Computed values

r²SCAN+rVV10 predicts that the reaction B-N + H2S → B-SH + H-N of one molecule with one B-N bond in amorphous sp²-bonded BN (at one 1.41 Å bond picked for a low transition state, with the attacked B bonded to 3 N, and the leaving N to 3 B at angles of 112° and 123° to the bond, at the transition state) (remark: the glass is a bond-switching model; other bonds change too; the highest of 2 saddles; the attacked bond doesn't fully break) has a distance from the attacked B to the leaving N of 1.53 Å, a distance from the attacked B to the molecule's S of 2.53 Å, a distance from the molecule's S to the transferred H of 2.33 Å and a distance from the leaving N to the transferred H of 1.03 Å.